Calculated properties

formula	system	method	remark	Δd_1,2/d_bulk (cation layers counted from the higher-vacuum-level face) [%]	Δd_2,3/d_bulk (cation layers counted from the higher-vacuum-level face) [%]	Δd_3,4/d_bulk (cation layers counted from the higher-vacuum-level face) [%]	Δd_4,5/d_bulk (cation layers counted from the higher-vacuum-level face) [%]	Δd_5,6/d_bulk (cation layers counted from the higher-vacuum-level face) [%]	Δd_6,7/d_bulk (cation layers counted from the higher-vacuum-level face) [%]
m-Hf0.5Zr0.5O2 (011) slab in vacuum (P21/c, 8 cation layers)	Hf and Zr ordered on alternate planes, 1 peroxide-forming O added to each side of the 38 Å² slab cell	r²SCAN+rVV10	not checked against measurements	-12.9	3.9	-1.5	0.7	-1.3	2.8